DFT results

MgAg3Ga3 (R-3), neutral Mg interstitial, 28-atom cell / DFT-LDA / density of states within about 0.4 eV of the Fermi level 0.251 states/eV per atom
RuNi3Cu2 (11-20) (P3m1, trigonal), 7.6 Å film / GGA-PBEsol / mean distance to the nearest neighbour 2.397 Å / distance between the film's outermost nuclei 6.276 Å / shortest distance between two atoms 2.325 Å